Formula; Symmetry; Functional; Result
Ag1 B1 Se2; C2/m, no. 12; r²SCAN+D3(BJ); volume per atom 20 Å^3/atom
Ca1 O1 S3 Sb2; Cm, no. 8; DFT-HSE06; computed energy band gap 2.2 eV